First-principles data

Ag1 At2 Li1 (P3m1, No. 156) | r2SCAN+rVV10 | average net Bader charge per Li atom 0.89 e | average net Bader charge per Ag atom 0.24 e | average net Bader charge per At atom -0.57 e
In3 Sc2 Te6 U1 (C2/m, No. 12) | r2SCAN+rVV10 | average net Bader charge per Sc atom 1.66 e | average net Bader charge per In atom 0.56 e | average net Bader charge per U atom 1.67 e | average net Bader charge per Te atom -1.11 e
Ti3Rh5 (Pbam) | r2SCAN meta-GGA | average net Bader charge per Ti atom 1.52 e | average net Bader charge per Rh atom -0.91 e
ZrCuSiP (P4/nmm) | r2SCAN meta-GGA | average net Bader charge per Zr atom 1.64 e | average net Bader charge per Cu atom 0.17 e | average net Bader charge per Si atom -0.60 e | average net Bader charge per P atom -1.20 e